zinc antimonite [Pbcn] | r2SCAN+rVV10 | energy of formation: -1.5 eV/atom
TiSiO2F4 [Cmme] | HSE06 hybrid DFT | energy of formation: -3.2 eV/atom
BaWS4 [Pnma] | r2SCAN+rVV10 | energy of formation: -1.2 eV/atom
LiCaH3 [P63/mmc] | r2SCAN+rVV10 | energy of formation: -0.5 eV/atom
Li8Ga2As2S3 [P-3m1] | r2SCAN meta-GGA | energy of formation: -1.1 eV/atom
NaSnN [P6_3mc] | r2SCAN+rVV10 | energy of formation: -0.2 eV/atom
Cu6Cd6Al5GeS18 [P1] | r2SCANh | energy of formation: -0.8 eV/atom
ZrCu4Cd [F-43m] | r2SCAN meta-GGA | energy of formation: -0.2 eV/atom